DFT results

## Sc11Ti8Sb8Te3 [I4/mmm]
DFT (PBEsol) results
V/N: 21 Å^3/atom

## K2PbSnI2Cl4 [P21/c]
r2SCAN+rVV10 results
magnetization M: 0.0 Bohr magnetons per atom

## Ag3ScSb2S6 [R-3], (10-11) face
DFT (r2SCAN) results
γ_surf: 0.3 J/m^2

## PbO (lead(II) oxide) [Cmcm]
HSE06+D3 results
magnetization M: 0.0 Bohr magnetons per atom

## Li2B6O9F2 [Cc]
DFT (r2SCAN) results
computed minimum vertical gap between the valence and conduction bands: 7.00 eV

## NdThNi4 [P6/mmm]
DFT (PBEsol) results
density: 9.55 g/cm3
DOS at the Fermi level: 1.07 per eV per atom

## Ti2NbAu2B4 [P-3]
DFT (r2SCAN) results
magnetization M: 0.0 Bohr magnetons per atom

## CsSc4SnO2Te2 [P-3m1], (10-10) surface
DFT (r2SCAN) results
work function φ: 3.1 eV

## TiS2 [R-3m], (0001) surface
r2SCAN+rVV10 results
γ_surf: 0.2 J/m^2

## Pt5Ga3 [Pbam]
DFT (r2SCAN) results
shear modulus of elasticity: 51 GPa
tensile modulus: 141 GPa

## HfZr2Ga [P4/mmm]
DFT (r2SCAN) results
bulk elastic modulus: 107 GPa

## Pt8Sn [P-31m]
DFT (r2SCAN) results
shear modulus of elasticity: 49.9 GPa
tensile modulus: 141 GPa

## PdAs2 [Pa-3], (100) surface
RPBE results
DFT-RPBE adsorption energy Ead of molecularly adsorbed O2: -0.11 eV

## ZnTcO3F3 [P21]
r2SCAN+rVV10 results
magnetization M: 0.0 Bohr magnetons per atom

## Nb3Ge2 [P4/mbm]
DFT (r2SCAN) results
bulk elastic modulus: 187 GPa

## LiBiO2(OH)2 [P21/c]
hybrid DFT (HSE06) results
computed band-gap energy: 2.2 eV

## Bi2GeTeO8 [P-1]
DFT (r2SCAN) results
magnetization M: 0.0 Bohr magnetons per atom

## YGe [Cmcm]
DFT (r2SCAN) results
density: 5.46 g/cm3
energy above the lowest-energy combination of other phases: 61 meV atom⁻¹
energy of cohesion: 4.92 eV per atom
DOS at the Fermi level: 0.34 per eV per atom

## Mg2VO5 [Pnnm]
r2SCAN+U results
formation energy: -2.5 eV per atom

## V4Re2Si4O25 [P-1]
r2SCAN+rVV10 results
density: 3.48 g/cm3
energy above the lowest-energy combination of other phases: 56 meV atom⁻¹
energy of cohesion: 6.02 eV per atom

## Th3Tl5 [Cmcm], (112) face
r2SCAN+rVV10 results
work function φ: 3.9 eV

## Cs3Sc8Zr4O8N8 [R-3m]
r2SCAN+rVV10 results
computed band-gap energy: 0.0 eV

## NbMo3Co4Si4 [Pm]
DFT (r2SCAN) results
computed band-gap energy: 0.0 eV

## tetragonal SiS2 [I-42d], P on S's site
the study of a defect (r2SCAN, against HSE06's band edges) results
energy of formation of the defect with the Fermi energy at the gap centre, in the growth limit that favours it: 1.26 eV